Simulation summary

DFT (PBEsol) predicts that (Al + Ta)-doped rutile TiO2 (8-f.u. cell, Ti sites substituted with 1 Al and 1 Ta) (lowest arrangement found, (101) film clamped to the lattice of RuO2, space group P1, the ideal rutile cell's axes, single domain at 0 K and fixed strain) (remark: the same calculation in r2SCAN+rVV10 missed its lab check; for one orientation of the dopants; undoped rutile TiO2 comes out much too soft) has a min. principal dielectric constant (static) of 81.0, a principal static dielectric constant ε_2 (ε_1 ≤ ε_2 ≤ ε_3) of 94.3 and a static dielectric constant κ along the highest-permittivity principal axis of 166.
DFT (PBEsol) predicts that CaHfO3 crystallized in a perovskite lattice ((111) film at -2% biaxial strain, space group P21/c, pseudocubic axes a ≤ b ≤ c, single domain at 0 K and fixed strain) (remark: not checked against measurements) has a min. principal dielectric constant (static) of 23.5, a principal static dielectric constant ε_2 (ε_1 ≤ ε_2 ≤ ε_3) of 24.0 and a static dielectric constant κ along the highest-permittivity principal axis of 35.6.
r2SCAN+rVV10 with PBEsol's Born charges and ε∞ gives TiO2 in the rutile structure with Ca on 1 of the Ti sites and H on 2 of the interstitial sites in 16 formula units (lowest arrangement found, stress-free, space group P1, the ideal rutile cell's axes a ≤ b, single domain at 0 K and fixed strain) (remark: this method missed its lab check; the rutile cell can't hold a distortion that may lower it; undoped rutile TiO2 comes out much too soft) a min. principal dielectric constant (static) of 90.4, a principal static dielectric constant ε_2 (ε_1 ≤ ε_2 ≤ ε_3) of 116 and a static dielectric constant κ along the highest-permittivity principal axis of 158.
DFT (PBEsol) gives rock-salt MgO with 5 Be for Mg in 16 formula units (one quasi-random cell, stress-free, space group P1, pseudocubic axes a ≤ b ≤ c, single domain at 0 K and fixed strain) (remark: the same calculation in r2SCAN+rVV10 missed its lab check; r2SCAN+rVV10 misses the rise in permittivity seen in real (Be,Mg)O films) a min. principal dielectric constant (static) of 10.2, a principal static dielectric constant ε_2 (ε_1 ≤ ε_2 ≤ ε_3) of 10.9 and a static dielectric constant κ along the highest-permittivity principal axis of 13.2.
r2SCAN+rVV10 with PBEsol's Born charges and ε∞ gives rocksalt MgO with 4 Mg replaced by Be in a supercell of 16 formula units (one quasi-random cell, stress-free, space group P1, pseudocubic axes a ≤ b ≤ c, single domain at 0 K and fixed strain) (remark: this method missed its lab check; r2SCAN+rVV10 misses the rise in permittivity seen in real (Be,Mg)O films) a min. principal dielectric constant (static) of 8.69, a principal static dielectric constant ε_2 (ε_1 ≤ ε_2 ≤ ε_3) of 9.09 and a static dielectric constant κ along the highest-permittivity principal axis of 11.0.
r2SCAN+rVV10 with PBEsol's Born charges and ε∞ predicts that Lu-doped, O-deficient anatase TiO2 (2 Lu_Ti + 1 V_O in 12 f.u.) (lowest arrangement found, stress-free, space group P1, the ideal anatase cell's axes a ≤ b, single domain at 0 K and fixed strain) (remark: this method missed its lab check) has a min. principal dielectric constant (static) of 20.6, a principal static dielectric constant ε_2 (ε_1 ≤ ε_2 ≤ ε_3) of 34.5 and a static dielectric constant κ along the highest-permittivity principal axis of 49.0.
DFT (PBEsol) gives rutile-phase TiO2 containing 1 Al and 1 V in place of Ti atoms per 8 formula units (lowest arrangement found, stress-free, space group P1, the ideal rutile cell's axes a ≤ b, single domain at 0 K and fixed strain) (remark: the same calculation in r2SCAN+rVV10 missed its lab check; the cell is polar, so this may be a frozen ferroelectric's response; undoped rutile TiO2 comes out much too soft) a min. principal dielectric constant (static) of 51.7, a principal static dielectric constant ε_2 (ε_1 ≤ ε_2 ≤ ε_3) of 53.9 and a static dielectric constant κ along the highest-permittivity principal axis of 72.2.
r2SCAN+rVV10 with PBEsol's Born charges and ε∞ gives a perovskite cell of 4 SrTiO3 units with co-substitution of 1 Sr by La and 1 Ti by Al (lowest arrangement found, (110) film at 0% biaxial strain, space group P1, pseudocubic axes a ≤ b, single domain at 0 K and fixed strain) (remark: this method missed its lab check; a very soft mode makes the permittivity uncertain normal to the film; for one orientation of the dopants; the cell is polar, so this may be a frozen ferroelectric's response; its symmetry isn't settled; omits the quantum motion that keeps real SrTiO3 non-polar) a min. principal dielectric constant (static) of 53.6, a principal static dielectric constant ε_2 (ε_1 ≤ ε_2 ≤ ε_3) of 98.9 and a static dielectric constant κ along the highest-permittivity principal axis of 259.
r2SCAN+rVV10 with PBEsol's Born charges and ε∞ gives the layered Ruddlesden-Popper perovskite Ca4Ti3O10 (stress-free, space group P21/c, the ideal Ruddlesden-Popper cell's axes a ≤ b, single domain at 0 K and fixed strain) (remark: this method missed its lab check; the Ruddlesden-Popper cell can't hold tilts that may lower it) a min. principal dielectric constant (static) of 33.7, a principal static dielectric constant ε_2 (ε_1 ≤ ε_2 ≤ ε_3) of 157 and a static dielectric constant κ along the highest-permittivity principal axis of 176.
DFT-LDA gives TiO2 in the rutile structure with Sc on 1 of the Ti sites and H on 1 of the interstitial sites in 16 formula units (lowest arrangement found, stress-free, space group P1, the ideal rutile cell's axes a ≤ b, single domain at 0 K and fixed strain) (remark: the same calculation in r2SCAN+rVV10 missed its lab check; the rutile cell can't hold a distortion that may lower it; functionals disagree on how polar it is; the cell is polar, so this may be a frozen ferroelectric's response; undoped rutile TiO2 comes out much too soft) a min. principal dielectric constant (static) of 113, a principal static dielectric constant ε_2 (ε_1 ≤ ε_2 ≤ ε_3) of 141 and a static dielectric constant κ along the highest-permittivity principal axis of 259.
DFT-LDA gives rock-salt MgO ((111) film clamped to the lattice of NbN, space group R-3m, pseudocubic axes a ≤ b ≤ c, single domain at 0 K and fixed strain) (remark: not checked against measurements; r2SCAN+rVV10 misses the rise in permittivity seen in real (Be,Mg)O films) a min. principal dielectric constant (static) of 12.0, a principal static dielectric constant ε_2 (ε_1 ≤ ε_2 ≤ ε_3) of 12.4 and a static dielectric constant κ along the highest-permittivity principal axis of 12.4.
r2SCAN+rVV10 with PBEsol's Born charges and ε∞ predicts that anatase-structured TiO2 ((101) film at -3% biaxial strain, space group C2/m, the ideal anatase cell's axes, single domain at 0 K and fixed strain) (remark: this method missed its lab check) has a min. principal dielectric constant (static) of 22.4, a principal static dielectric constant ε_2 (ε_1 ≤ ε_2 ≤ ε_3) of 36.7 and a static dielectric constant κ along the highest-permittivity principal axis of 64.1.
DFT-LDA predicts that CaSnO3 crystallized in a perovskite lattice (stress-free, space group Pnma, pseudocubic axes a ≤ b ≤ c, single domain at 0 K and fixed strain) has a min. principal dielectric constant (static) of 14.0, a principal static dielectric constant ε_2 (ε_1 ≤ ε_2 ≤ ε_3) of 14.7 and a static dielectric constant κ along the highest-permittivity principal axis of 23.5.
r2SCAN+rVV10 with PBEsol's Born charges and ε∞ gives rutile TiO2 with 2 Ti replaced by Al and 1 oxygen vacancy in a supercell of 8 formula units (lowest arrangement found, (110) film strained 50% of the way to the lattice of MoO2, space group Cm, the ideal rutile cell's axes a ≤ b, single domain at 0 K and fixed strain) (remark: this method missed its lab check; the cell is polar, so this may be a frozen ferroelectric's response; undoped rutile TiO2 comes out much too soft) a min. principal dielectric constant (static) of 38.3, a principal static dielectric constant ε_2 (ε_1 ≤ ε_2 ≤ ε_3) of 47.7 and a static dielectric constant κ along the highest-permittivity principal axis of 96.0.
r2SCAN+rVV10 with PBEsol's Born charges and ε∞ predicts that perovskite SrTiO3 with 4 Ba for Sr in 8 formula units (one quasi-random cell, stress-free, space group Cc, pseudocubic axes a ≤ b ≤ c, single domain at 0 K and fixed strain) (remark: this method missed its lab check; functionals disagree over twofold along one direction; the cell is polar, so this may be a frozen ferroelectric's response; omits the quantum motion that keeps real SrTiO3 non-polar) has a min. principal dielectric constant (static) of 59.8, a principal static dielectric constant ε_2 (ε_1 ≤ ε_2 ≤ ε_3) of 125 and a static dielectric constant κ along the highest-permittivity principal axis of 146.
DFT (PBEsol) predicts that a (110) superlattice of rutile TiO2 and SnO2 (2 and 1 cation planes in turn, stress-free, space group P2/m, the ideal rutile cell's axes a ≤ b, single domain at 0 K and fixed strain) (remark: the same calculation in r2SCAN+rVV10 missed its lab check; the rutile cell can't hold a distortion that may lower it; undoped rutile TiO2 comes out much too soft) has a min. principal dielectric constant (static) of 20.4, a principal static dielectric constant ε_2 (ε_1 ≤ ε_2 ≤ ε_3) of 36.2 and a static dielectric constant κ along the highest-permittivity principal axis of 366.